Calculated properties

Task: estimate the DFT (PBEsol) result for a freestanding sheet of BiSbTe3 (in-plane uniaxial ε = -1.5%, ⊥ shortest lattice translation).
Answer: IP 5.11 eV

Q: What does DFT (PBEsol) give for a sheet of GeSb2STe3 (remark: doubtful)?
A: The IP is 4.45 eV.

Q: What does DFT (r2SCAN) give for a sheet of SnTe2?
A: The IP is 5.40 eV.

Task: estimate the hybrid DFT (HSE06) result for a freestanding sheet of ZnH2O2.
Answer: IP 5.12 eV